Calculated properties

formula & space group & case & functional & remark & result \\
\hline
HfTi4C2N3 & I4mm & - & r²SCAN & - & mean density of states in a window of roughly ±0.4 eV centred on EF 0.311 states/eV per atom \\
MgSnIn4Se8 & R3m & neutral Mg-on-In antisite (4-fold site), 28-atom cell, from the pure elements & rev-vdW-DF2 & doubtful: it includes the strain energy of another functional's geometry & defect formation enthalpy ΔHf -1.56 eV \\
Ba2Au4AgGa3 & P-4m2 & - & GGA-PBEsol & - & mean density of states in a window of roughly ±0.4 eV centred on EF 0.485 states/eV per atom \\
InGaSe2 & P-6m2 & neutral missing indium atom (VIn) (next to 1 In and 3 Se), 48-atom host supercell & LDA & doubtful & net μ_spin per cell 0.333 μB; maximum local spin moment 0.033 μB \\
Sc2Nb3C4 & C2/m & - & PET-OMAD-S (machine-learned potential) & - & E_form -0.70 eV per atom \\
Nb2IrCo3 & P6_3/mmc & (10-10) facet, film 8.2 angstroms in thickness & r²SCAN+rVV10 & - & mean density of states in a window of roughly ±0.2 eV centred on EF 1.182 states/eV per atom \\
Ca2AgIn & Fm-3m & (110) facet, film 10.5 angstroms in thickness & HISS & - & calculated band gap 0.00 eV \\
PdTe & - & slab cut parallel to the (11-20) plane, approximately 10 Å thick, with Pt on the outermost Pd sites & GGA-PBEsol & - & vacuum work function 4.72 eV \\